{"compound": "Ni3Cr2O8", "space_group": "C2221", "method": "r²SCAN+U", "calculated E_g^dir [eV]": 0.39}
{"compound": "Mn₃Pd₄Sn", "space_group": "I4/mmm", "method": "DFT (r2SCAN)", "DOS at E_F with SOC [per eV per atom]": 0.32}